First-principles data

Cs3HSe2 in P2_1/c, #14 by r2SCAN+rVV10 → STH level depth 0.86 eV, EST(h⁺) 0.391 eV
CuGaMg2S4 in I-42m, #121 by DFT-r2SCAN → STH level depth 0.32 eV, EST(h⁺) 0.10 eV